Computed values

Q: What does G0W0@ωB97X-D3(BJ)//ωB97X-D3(BJ) give for gaseous WF5(OtBu) (name: (tert-butoxo)pentafluorotungsten) (remark: not checked against measurements)?
A: The ionisation energy of occupied level 13, counted from the highest, degenerate levels grouped is 16.4 eV, the ionisation energy of occupied level 14, counted from the highest, degenerate levels grouped is 17.4 eV, the ionisation energy of occupied level 15, counted from the highest, degenerate levels grouped is 17.4 eV, the ionisation energy of occupied level 16, counted from the highest, degenerate levels grouped is 17.9 eV, the ionisation energy of occupied level 17, counted from the highest, degenerate levels grouped is 18.2 eV and the ionisation energy of occupied level 18, counted from the highest, degenerate levels grouped is 20.4 eV.

Task: estimate the G0W0@ωB97X-D3(BJ)//ωB97X-D3(BJ) result for gaseous InMePh (name: methyl(phenyl)indium) (remark: not checked against measurements).
Answer: ionisation energy of occupied level 13, counted from the highest, degenerate levels grouped 14.7 eV, ionisation energy of occupied level 14, counted from the highest, degenerate levels grouped 15.3 eV, ionisation energy of occupied level 15, counted from the highest, degenerate levels grouped 17.0 eV, ionisation energy of occupied level 16, counted from the highest, degenerate levels grouped 19.1 eV, ionisation energy of occupied level 17, counted from the highest, degenerate levels grouped 19.4 eV and ionisation energy of occupied level 18, counted from the highest, degenerate levels grouped 21.5 eV

Task: estimate the G0W0@ωB97X-D3(BJ)//ωB97X-D3(BJ) result for gaseous SiMe3(OCH2CF3) (name: trimethyl(2,2,2-trifluoroethoxy)silane).
Answer: ionisation energy of occupied level 13, counted from the highest, degenerate levels grouped 16.5 eV, ionisation energy of occupied level 14, counted from the highest, degenerate levels grouped 16.8 eV, ionisation energy of occupied level 15, counted from the highest, degenerate levels grouped 16.9 eV, ionisation energy of occupied level 16, counted from the highest, degenerate levels grouped 17.7 eV and ionisation energy of occupied level 17, counted from the highest, degenerate levels grouped 19.2 eV

Q: What does G0W0@ωB97X-D3(BJ)//ωB97X-D3(BJ) give for gaseous WHCl4 (name: tetrachlorohydridotungsten) (remark: not checked against measurements)?
A: The ionisation energy of occupied level 13, counted from the highest, degenerate levels grouped is 15.1 eV, the ionisation energy of occupied level 14, counted from the highest, degenerate levels grouped is 24.9 eV, the ionisation energy of occupied level 15, counted from the highest, degenerate levels grouped is 25.4 eV and the ionisation energy of occupied level 16, counted from the highest, degenerate levels grouped is 26.0 eV.

Q: What does G0W0@ωB97X-D3(BJ)//ωB97X-D3(BJ) give for gaseous Hf(OMe)4(NCMe) (name: (acetonitrile)tetramethoxohafnium) (remark: not checked against measurements)?
A: The ionisation energy of occupied level 13, counted from the highest, degenerate levels grouped is 16.9 eV, the ionisation energy of occupied level 14, counted from the highest, degenerate levels grouped is 18.2 eV, the ionisation energy of occupied level 15, counted from the highest, degenerate levels grouped is 21.2 eV, the ionisation energy of occupied level 16, counted from the highest, degenerate levels grouped is 25.8 eV, the ionisation energy of occupied level 17, counted from the highest, degenerate levels grouped is 29.2 eV and the ionisation energy of occupied level 18, counted from the highest, degenerate levels grouped is 29.6 eV.

Q: What does G0W0@ωB97X-D3(BJ)//ωB97X-D3(BJ) give for gaseous Zr(NCO)(OMe)3 (name: (isocyanato)trimethoxozirconium) (remark: not checked against measurements)?
A: The ionisation energy of occupied level 13, counted from the highest, degenerate levels grouped is 30.2 eV, the ionisation energy of occupied level 14, counted from the highest, degenerate levels grouped is 32.9 eV and the ionisation energy of occupied level 15, counted from the highest, degenerate levels grouped is 37.7 eV.

Task: estimate the G0W0@ωB97X-D3(BJ)//ωB97X-D3(BJ) result for gaseous Co(CO)(NO)(PMe3) (name: carbonyl(nitrosyl)(trimethylphosphine)cobalt) (remark: not checked against measurements; spin-contaminated).
Answer: ionisation energy of occupied level 13, counted from the highest, degenerate levels grouped 12.5 eV, ionisation energy of occupied level 14, counted from the highest, degenerate levels grouped 13.5 eV, ionisation energy of occupied level 15, counted from the highest, degenerate levels grouped 13.9 eV, ionisation energy of occupied level 16, counted from the highest, degenerate levels grouped 14.0 eV, ionisation energy of occupied level 17, counted from the highest, degenerate levels grouped 14.3 eV and ionisation energy of occupied level 18, counted from the highest, degenerate levels grouped 14.6 eV

Task: estimate the G0W0@ωB97X-D3(BJ)//ωB97X-D3(BJ) result for gaseous TaCl4(OEt) (name: tetrachloro(ethoxo)tantalum) (remark: not checked against measurements).
Answer: ionisation energy of occupied level 13, counted from the highest, degenerate levels grouped 14.4 eV, ionisation energy of occupied level 14, counted from the highest, degenerate levels grouped 14.5 eV, ionisation energy of occupied level 15, counted from the highest, degenerate levels grouped 15.8 eV, ionisation energy of occupied level 16, counted from the highest, degenerate levels grouped 17.2 eV, ionisation energy of occupied level 17, counted from the highest, degenerate levels grouped 17.4 eV and ionisation energy of occupied level 18, counted from the highest, degenerate levels grouped 21.4 eV

Task: estimate the G0W0@ωB97X-D3(BJ)//ωB97X-D3(BJ) result for gaseous ScCl2(NiPr2) (name: dichloro(diisopropylamido)scandium) (remark: not checked against measurements).
Answer: ionisation energy of occupied level 13, counted from the highest, degenerate levels grouped 15.5 eV, ionisation energy of occupied level 14, counted from the highest, degenerate levels grouped 16.2 eV, ionisation energy of occupied level 15, counted from the highest, degenerate levels grouped 17.1 eV, ionisation energy of occupied level 16, counted from the highest, degenerate levels grouped 18.6 eV, ionisation energy of occupied level 17, counted from the highest, degenerate levels grouped 20.3 eV and ionisation energy of occupied level 18, counted from the highest, degenerate levels grouped 23.0 eV

Q: What does G0W0@ωB97X-D3(BJ)//ωB97X-D3(BJ) give for gaseous FeCpCl(CO)2 (name: dicarbonylchloro(cyclopentadienyl)iron) (remark: not checked against measurements)?
A: The ionisation energy of occupied level 13, counted from the highest, degenerate levels grouped is 16.2 eV, the ionisation energy of occupied level 14, counted from the highest, degenerate levels grouped is 16.5 eV, the ionisation energy of occupied level 15, counted from the highest, degenerate levels grouped is 18.4 eV, the ionisation energy of occupied level 16, counted from the highest, degenerate levels grouped is 18.8 eV, the ionisation energy of occupied level 17, counted from the highest, degenerate levels grouped is 19.0 eV and the ionisation energy of occupied level 18, counted from the highest, degenerate levels grouped is 19.4 eV.

Task: estimate the G0W0@ωB97X-D3(BJ)//ωB97X-D3(BJ) result for gaseous MoMeCl3 (name: trichloro(methyl)molybdenum) (remark: not checked against measurements).
Answer: ionisation energy of occupied level 13, counted from the highest, degenerate levels grouped 24.8 eV

Task: estimate the G0W0@ωB97X-D3(BJ)//ωB97X-D3(BJ) result for gaseous Ru(OAc)2 (name: bis(acetato)ruthenium) (remark: not checked against measurements).
Answer: ionisation energy of occupied level 13, counted from the highest, degenerate levels grouped 14.6 eV, ionisation energy of occupied level 14, counted from the highest, degenerate levels grouped 16.2 eV, ionisation energy of occupied level 15, counted from the highest, degenerate levels grouped 16.4 eV, ionisation energy of occupied level 16, counted from the highest, degenerate levels grouped 16.8 eV, ionisation energy of occupied level 17, counted from the highest, degenerate levels grouped 18.5 eV and ionisation energy of occupied level 18, counted from the highest, degenerate levels grouped 24.4 eV

Task: estimate the G0W0@ωB97X-D3(BJ)//ωB97X-D3(BJ) result for gaseous Ga(OAc)2 (name: bis(acetato)gallium) (remark: not checked against measurements).
Answer: ionisation energy of occupied level 13, counted from the highest, degenerate levels grouped 16.4 eV, ionisation energy of occupied level 14, counted from the highest, degenerate levels grouped 16.7 eV, ionisation energy of occupied level 15, counted from the highest, degenerate levels grouped 18.5 eV, ionisation energy of occupied level 16, counted from the highest, degenerate levels grouped 19.0 eV, ionisation energy of occupied level 17, counted from the highest, degenerate levels grouped 24.4 eV and ionisation energy of occupied level 18, counted from the highest, degenerate levels grouped 24.5 eV

Q: What does G0W0@ωB97X-D3(BJ)//ωB97X-D3(BJ) give for gaseous FeBr2(CO)2 (name: dibromodicarbonyliron) (remark: not checked against measurements)?
A: The ionisation energy of occupied level 13, counted from the highest, degenerate levels grouped is 13.7 eV, the ionisation energy of occupied level 14, counted from the highest, degenerate levels grouped is 14.1 eV, the ionisation energy of occupied level 15, counted from the highest, degenerate levels grouped is 16.1 eV, the ionisation energy of occupied level 16, counted from the highest, degenerate levels grouped is 16.6 eV, the ionisation energy of occupied level 17, counted from the highest, degenerate levels grouped is 17.0 eV and the ionisation energy of occupied level 18, counted from the highest, degenerate levels grouped is 17.3 eV.

Task: estimate the G0W0@ωB97X-D3(BJ)//ωB97X-D3(BJ) result for gaseous TMDSO (name: 1,1,3,3-tetramethyldisiloxane) (remark: not checked against measurements).
Answer: ionisation energy of occupied level 13, counted from the highest, degenerate levels grouped 22.2 eV, ionisation energy of occupied level 14, counted from the highest, degenerate levels grouped 22.9 eV and ionisation energy of occupied level 15, counted from the highest, degenerate levels grouped 30.3 eV

Task: estimate the G0W0@ωB97X-D3(BJ)//ωB97X-D3(BJ) result for gaseous CrOBr3 (name: tribromooxochromium) (remark: not checked against measurements).
Answer: ionisation energy of occupied level 13, counted from the highest, degenerate levels grouped 13.4 eV, ionisation energy of occupied level 14, counted from the highest, degenerate levels grouped 13.4 eV, ionisation energy of occupied level 15, counted from the highest, degenerate levels grouped 14.9 eV, ionisation energy of occupied level 16, counted from the highest, degenerate levels grouped 15.1 eV, ionisation energy of occupied level 17, counted from the highest, degenerate levels grouped 15.3 eV and ionisation energy of occupied level 18, counted from the highest, degenerate levels grouped 24.3 eV

Q: What does G0W0@ωB97X-D3(BJ)//ωB97X-D3(BJ) give for gaseous Ir(acac)(C4H6) (name: (acetylacetonato)(butadiene)iridium) (remark: not checked against measurements)?
A: The ionisation energy of occupied level 13, counted from the highest, degenerate levels grouped is 14.0 eV, the ionisation energy of occupied level 14, counted from the highest, degenerate levels grouped is 14.3 eV, the ionisation energy of occupied level 15, counted from the highest, degenerate levels grouped is 14.6 eV, the ionisation energy of occupied level 16, counted from the highest, degenerate levels grouped is 15.1 eV, the ionisation energy of occupied level 17, counted from the highest, degenerate levels grouped is 16.2 eV and the ionisation energy of occupied level 18, counted from the highest, degenerate levels grouped is 16.6 eV.

Task: estimate the G0W0@ωB97X-D3(BJ)//ωB97X-D3(BJ) result for gaseous AlMe(OiPr) (name: isopropoxo(methyl)aluminium) (remark: not checked against measurements).
Answer: ionisation energy of occupied level 13, counted from the highest, degenerate levels grouped 16.7 eV, ionisation energy of occupied level 14, counted from the highest, degenerate levels grouped 19.3 eV, ionisation energy of occupied level 15, counted from the highest, degenerate levels grouped 21.9 eV, ionisation energy of occupied level 16, counted from the highest, degenerate levels grouped 22.4 eV, ionisation energy of occupied level 17, counted from the highest, degenerate levels grouped 24.4 eV and ionisation energy of occupied level 18, counted from the highest, degenerate levels grouped 30.1 eV

Q: What does G0W0@ωB97X-D3(BJ)//ωB97X-D3(BJ) give for gaseous B(CF3)2 (name: bis(trifluoromethyl)boron) (remark: not checked against measurements)?
A: The ionisation energy of occupied level 13, counted from the highest, degenerate levels grouped is 24.7 eV, the ionisation energy of occupied level 14, counted from the highest, degenerate levels grouped is 38.6 eV and the ionisation energy of occupied level 16, counted from the highest, degenerate levels grouped is 41.1 eV.

Task: estimate the G0W0@ωB97X-D3(BJ)//ωB97X-D3(BJ) result for gaseous Nb(OEt) (name: ethoxoniobium) (remark: not checked against measurements).
Answer: ionisation energy of occupied level 13, counted from the highest, degenerate levels grouped 37.8 eV and ionisation energy of occupied level 14, counted from the highest, degenerate levels grouped 39.2 eV

Q: What does G0W0@ωB97X-D3(BJ)//ωB97X-D3(BJ) give for gaseous TiCpH2 (name: (cyclopentadienyl)dihydridotitanium) (remark: not checked against measurements)?
A: The ionisation energy of occupied level 13, counted from the highest, degenerate levels grouped is 23.0 eV and the ionisation energy of occupied level 14, counted from the highest, degenerate levels grouped is 27.5 eV.

Q: What does G0W0@ωB97X-D3(BJ)//ωB97X-D3(BJ) give for gaseous Ti(NHtBu)(OMe)3 (name: (tert-butylamido)trimethoxotitanium) (remark: not checked against measurements)?
A: The ionisation energy of occupied level 13, counted from the highest, degenerate levels grouped is 14.9 eV, the ionisation energy of occupied level 14, counted from the highest, degenerate levels grouped is 14.9 eV, the ionisation energy of occupied level 15, counted from the highest, degenerate levels grouped is 15.2 eV, the ionisation energy of occupied level 16, counted from the highest, degenerate levels grouped is 15.4 eV, the ionisation energy of occupied level 17, counted from the highest, degenerate levels grouped is 15.4 eV and the ionisation energy of occupied level 18, counted from the highest, degenerate levels grouped is 15.9 eV.

Task: estimate the G0W0@ωB97X-D3(BJ)//ωB97X-D3(BJ) result for gaseous FeCl2(CO)2 (name: dicarbonyldichloroiron) (remark: not checked against measurements).
Answer: ionisation energy of occupied level 13, counted from the highest, degenerate levels grouped 13.9 eV, ionisation energy of occupied level 14, counted from the highest, degenerate levels grouped 14.5 eV, ionisation energy of occupied level 15, counted from the highest, degenerate levels grouped 16.1 eV, ionisation energy of occupied level 16, counted from the highest, degenerate levels grouped 16.6 eV, ionisation energy of occupied level 17, counted from the highest, degenerate levels grouped 17.0 eV and ionisation energy of occupied level 18, counted from the highest, degenerate levels grouped 17.3 eV

Task: estimate the G0W0@ωB97X-D3(BJ)//ωB97X-D3(BJ) result for gaseous Mo(EtCp)2 (name: bis(ethylcyclopentadienyl)molybdenum) (remark: not checked against measurements).
Answer: ionisation energy of occupied level 13, counted from the highest, degenerate levels grouped 12.9 eV, ionisation energy of occupied level 14, counted from the highest, degenerate levels grouped 12.9 eV, ionisation energy of occupied level 15, counted from the highest, degenerate levels grouped 13.4 eV, ionisation energy of occupied level 16, counted from the highest, degenerate levels grouped 13.5 eV, ionisation energy of occupied level 17, counted from the highest, degenerate levels grouped 13.6 eV and ionisation energy of occupied level 18, counted from the highest, degenerate levels grouped 14.4 eV

Task: estimate the G0W0@ωB97X-D3(BJ)//ωB97X-D3(BJ) result for gaseous Fe(CO)3(NH3) (name: amminetricarbonyliron) (remark: not checked against measurements).
Answer: ionisation energy of occupied level 13, counted from the highest, degenerate levels grouped 18.0 eV, ionisation energy of occupied level 14, counted from the highest, degenerate levels grouped 18.4 eV, ionisation energy of occupied level 15, counted from the highest, degenerate levels grouped 18.4 eV, ionisation energy of occupied level 16, counted from the highest, degenerate levels grouped 29.6 eV and ionisation energy of occupied level 17, counted from the highest, degenerate levels grouped 33.8 eV

Task: estimate the G0W0@ωB97X-D3(BJ)//ωB97X-D3(BJ) result for gaseous Nb(O)Et3 (name: triethyloxoniobium) (remark: not checked against measurements).
Answer: ionisation energy of occupied level 13, counted from the highest, degenerate levels grouped 23.9 eV and ionisation energy of occupied level 14, counted from the highest, degenerate levels grouped 26.3 eV

Q: What does G0W0@ωB97X-D3(BJ)//ωB97X-D3(BJ) give for gaseous FeOF2 (name: difluorooxoiron) (remark: not checked against measurements)?
A: The ionisation energy of occupied level 13, counted from the highest, degenerate levels grouped is 17.0 eV, the ionisation energy of occupied level 14, counted from the highest, degenerate levels grouped is 17.5 eV, the ionisation energy of occupied level 15, counted from the highest, degenerate levels grouped is 18.0 eV, the ionisation energy of occupied level 16, counted from the highest, degenerate levels grouped is 18.2 eV, the ionisation energy of occupied level 17, counted from the highest, degenerate levels grouped is 29.6 eV and the ionisation energy of occupied level 18, counted from the highest, degenerate levels grouped is 30.6 eV.

Task: estimate the G0W0@ωB97X-D3(BJ)//ωB97X-D3(BJ) result for gaseous TaClBr4 (name: tetrabromochlorotantalum) (remark: not checked against measurements).
Answer: ionisation energy of occupied level 13, counted from the highest, degenerate levels grouped 25.1 eV

Task: estimate the G0W0@ωB97X-D3(BJ)//ωB97X-D3(BJ) result for gaseous MnCp(CO)2(CNMe) (name: dicarbonyl(cyclopentadienyl)(methyl isocyanide)manganese) (remark: not checked against measurements).
Answer: ionisation energy of occupied level 13, counted from the highest, degenerate levels grouped 15.3 eV, ionisation energy of occupied level 14, counted from the highest, degenerate levels grouped 16.4 eV, ionisation energy of occupied level 15, counted from the highest, degenerate levels grouped 17.6 eV, ionisation energy of occupied level 16, counted from the highest, degenerate levels grouped 17.6 eV, ionisation energy of occupied level 17, counted from the highest, degenerate levels grouped 18.0 eV and ionisation energy of occupied level 18, counted from the highest, degenerate levels grouped 18.3 eV

Q: What does G0W0@ωB97X-D3(BJ)//ωB97X-D3(BJ) give for gaseous AsF4 (name: arsenic tetrafluoride) (remark: not checked against measurements)?
A: The ionisation energy of occupied level 13, counted from the highest, degenerate levels grouped is 39.1 eV.

Task: estimate the G0W0@ωB97X-D3(BJ)//ωB97X-D3(BJ) result for gaseous TiCp2Me (name: bis(cyclopentadienyl)(methyl)titanium) (remark: not checked against measurements).
Answer: ionisation energy of occupied level 13, counted from the highest, degenerate levels grouped 18.0 eV, ionisation energy of occupied level 14, counted from the highest, degenerate levels grouped 20.5 eV, ionisation energy of occupied level 15, counted from the highest, degenerate levels grouped 22.5 eV and ionisation energy of occupied level 16, counted from the highest, degenerate levels grouped 26.9 eV

Q: What does G0W0@ωB97X-D3(BJ)//ωB97X-D3(BJ) give for gaseous ZnPh (name: phenylzinc) (remark: not checked against measurements)?
A: The ionisation energy of occupied level 13, counted from the highest, degenerate levels grouped is 17.2 eV, the ionisation energy of occupied level 14, counted from the highest, degenerate levels grouped is 17.2 eV, the ionisation energy of occupied level 15, counted from the highest, degenerate levels grouped is 19.3 eV, the ionisation energy of occupied level 16, counted from the highest, degenerate levels grouped is 19.5 eV, the ionisation energy of occupied level 17, counted from the highest, degenerate levels grouped is 23.3 eV and the ionisation energy of occupied level 18, counted from the highest, degenerate levels grouped is 26.1 eV.